Simulation summary

Q: What does r2SCAN give for the Ca-vacancy pair (Ca$_{Zr}$–V$_{O}$) in monoclinic zirconium dioxide (P2$_1$/c) (most stable configuration of each charge state) (remark: the supercell may bias an open shell's anisotropy; not checked against measurements)?
A: The change in formation energy per unit tensile biaxial strain in the (001) plane for charge state -1 with the Fermi level at the valence band maximum is -84 meV/% and the strain derivative of the defect formation energy under uniaxial tension along [100], charge state -1, Fermi level at the VBM is -79 meV/%.

Task: estimate the r2SCAN result for the N-N pair (N$_{O}$–N$_{O}$) in o-hafnia (Pca2$_1$) (most stable configuration of each charge state) (remark: the supercell may bias an open shell's anisotropy; not checked against measurements).
Answer: change in formation energy per unit tensile biaxial strain in the (001) plane for charge state +1 with the Fermi level at the valence band maximum -62 meV/% and strain derivative of the defect formation energy under uniaxial tension along [100], charge state +1, Fermi level at the VBM 22 meV/%

Q: What does DD-r2SCAN give for the C-Fe pair (C$_{O}$–Fe$_{Ga}$) in β-gallium(III) oxide (most stable configuration of each charge state) (remark: the supercell may bias an open shell's anisotropy; not checked against measurements)?
A: The change in formation energy per unit tensile biaxial strain in the (001) plane for charge state -1 with the Fermi level at the valence band maximum is -188 meV/% and the strain derivative of the defect formation energy under uniaxial tension along [100], charge state -1, Fermi level at the VBM is -47 meV/%.

Q: What does HSE06 give for the C-Na pair (C$_{O}$–Na$_{i}$) in quartz (silicon dioxide) (P3$_2$21) (most stable configuration of each charge state) (remark: the supercell may bias an open shell's anisotropy; not checked against measurements)?
A: The dE_f/dε for biaxial strain in the (001) plane, tension positive, q = 0 is -94 meV/%, the lowest slope of formation energy vs. tensile strain among defect orientations, uniaxial stress along [100], charge 0 is -58 meV/% and the rate of change of the formation energy with uniaxial-stress tensile strain along [100], q = 0, highest value over orientations is -35 meV/%.

Task: estimate the DD-r2SCAN result for Sc substituting for Al (Sc$_{Al}$) in rhombohedral LAO (most stable configuration of each charge state) (remark: rough, as the host's stress is far from linear; the supercell may bias an open shell's anisotropy; not checked against measurements).
Answer: change in formation energy per unit tensile biaxial strain in the (001) plane for charge state +1 with the Fermi level at the valence band maximum -333 meV/%, dE_f/dε for uniaxial stress ∥ [100] (ε > 0 in tension, q = +1, E$_F$ = E$_{VBM}$, min. over orientations) -91 meV/% and strain coefficient of the formation energy (tension positive) for uniaxial loading along [100] with free lateral relaxation, most positive over orientations, charge +1, Fermi level at E$_V$ -62 meV/%